Na2AlGaSi4O12 (C2) | PBEsol+D3(BJ) | electron effective mass m*: 0.44 m_0
TaNb3N4O4 (Cm) | DFT-PBEsol (remark: doubtful) | electron effective mass m*: 0.88 m_0
Na4SeO5 (P-1) | DFT-PBE | electron effective mass m*: 0.50 m_0
α-cristobalite SiO2 (P41212) | revPBE | electron effective mass m*: 0.57 m_0; vs measured: SiO2 (amorphous): electron mass 0.5 m_e (film, tunnelling effective mass, thermally grown thin oxide, Fowler-Nordheim tunnelling)